{"formula": "amorphous indium gallium zinc oxide with an atomic ratio of In:Ga:Zn = 3:1:2", "case": "metal atom (of those within 4 Å) whose 1s level changes most at interstitial H (charge +1)", "xc": "HSE06 ΔSCF on r2SCAN geometries", "remark": "not checked against measurements; a learned potential made the glass; without the cell's charged background, about 0.2 eV higher per unit of positive charge; some sites aren't minima in HSE06; some sites include a lasting rearrangement of the glass", "Ga 2p binding energy minus its mean value in the defect-free film (averaged over 6 Ga sites) [eV]": 0.03, "lowest Ga 2p binding energy shift among 6 Ga sites with respect to the Ga average in the defect-free film [eV]": -0.50, "ΔBE(Ga 2p) relative to the Ga mean in the defect-free film (max of 6 Ga sites) [eV]": 0.58, "In 3d binding energy minus its mean value in the defect-free film (averaged over 10 In sites) [eV]": 0.10, "lowest In 3d binding energy shift among 10 In sites with respect to the In average in the defect-free film [eV]": -0.35, "ΔBE(In 3d) relative to the In mean in the defect-free film (max of 10 In sites) [eV]": 0.39}
{"formula": "gas-phase ion-pair formation e⁻ + Nb(NMe2) → Nb⁺ + NMe2⁻ + e⁻", "xc": "CCSD(T)//ωB97X-D3(BJ)", "remark": "not checked against measurements; an atom's spin-orbit lowering may be too small", "thermochemical threshold at 0 K [eV]": 9.82}